Computed values

crystal & case & theory & remark & result \\
\hline
bare hexagonal La$_{2}$O$_{3}$(0001) after exchange of 3.3 O/nm², each for 2 Cl & 1.20 nm² surface cell & r²SCAN+rVV10 & a rebuilt layer, which a real surface needn't reach & mean Bader charge (added Cl bonded to 3 La) -0.74 e; mean Cl-La bond length (added Cl bonded to 3 La) 2.933 Å \\
4H-SiC(000$\bar{1}$) surface with every top C atom bearing one H, once 1.0 HCl/nm² have been adsorbed & 0.98 nm² surface cell & r²SCAN+rVV10 & a rebuilt layer, which a real surface needn't reach; on the hexagonally stacked one of this polytype's two terraces & mean Bader charge (added H bonded to 1 C) -0.05 e; mean H-C bond length (added H bonded to 1 C) 1.088 Å \\